Computed values

Gd2V2O7 (C2, no. 5) by r2SCAN+U → nearest-neighbour bond length d(V–O) 1.78 angstrom, nearest-neighbour bond length d(Gd–O) 2.26 angstrom
SrFe3(CO3)4 (R3) by r2SCAN+U → distance to the convex hull 27 meV/atom, D_calc 3.77 g/cm^3
Y3Mg3Rh2Al (P-62m, no. 189) by DFT (r2SCAN) → nearest-neighbour bond length d(Mg–Al) 2.78 angstrom, nearest-neighbour bond length d(Mg–Rh) 2.79 angstrom, nearest-neighbour bond length d(Y–Rh) 3.02 angstrom
SmRhIn (P-62m) by DFT (r2SCAN) → Vzz(In) 2.47 ×10²¹ V/m², EFG asymmetry (In) 0.71, abs(CQ) for In 46.0 MHz, frequency of the uppermost In NQR line 7.35 MHz
Sr2YbPaO6 (R-3m, no. 166) by DFT (r2SCAN) → occupation n_5f per Pa atom 1.6, centroid of the occupied Pa 5f PDOS (E_VBM = 0) -2.49 eV, occupation n_2p per O atom 4.9, centroid of the occupied O 2p PDOS (E_VBM = 0) -2.69 eV
Ag4InGa2 (Cmmm) by DFT (r2SCAN) → occupation n_4d per Ag atom 9.8, occupied Ag 4d band center relative to the Fermi level -5.24 eV, occupation n_5s per In atom 1.3, occupied In 5s band center relative to the Fermi level -5.41 eV, occupation n_5p per In atom 2.2, occupied In 5p band center relative to the Fermi level -3.47 eV
Ga4BiSb2Te (I-42m, no. 121) by r2SCAN+rVV10 → electronic density of states at the Fermi level N(EF) 0.34 per eV per atom
Ti4Ta4W3 (C2/m) by DFT (r2SCAN) (remark: metallic, and in good metals electrons carry most of the heat) → B/G 2.65, longitudinal wave speed cL 4.63 km/s, shear-wave speed cs 2.32 km/s, average sound velocity 2.61 km/s, Debye characteristic temperature 302 K, amorphous limit of the lattice thermal conductivity 0.78 W/(m K)
PaO2I (Cmcm, no. 63) by r2SCAN+rVV10 → Vzz(Pa) 34.4 ×10²¹ V/m², EFG asymmetry (Pa) 0.41, Vzz(I) -18.5 ×10²¹ V/m², EFG asymmetry (I) 0.07, abs(CQ) for I 308 MHz, frequency of the uppermost I NQR line 92.4 MHz
KAgCoBr4 (I-4, no. 82) by r2SCAN+U+rVV10 → occupation n_3p per K atom 6.0, centroid of the occupied K 3p PDOS (E_VBM = 0) -12.53 eV, occupation n_4d per Ag atom 9.9, centroid of the occupied Ag 4d PDOS (E_VBM = 0) -1.88 eV, occupation n_3d per Co atom 7.3, centroid of the occupied Co 3d PDOS (E_VBM = 0) -3.88 eV
TcI2F2 (Immm, no. 71) by r2SCAN+rVV10 → effective mass of electrons 1.70 m_0
CuIrO4 (I41md) by DFT (r2SCAN) → cell volume per atom 10 Å3/atom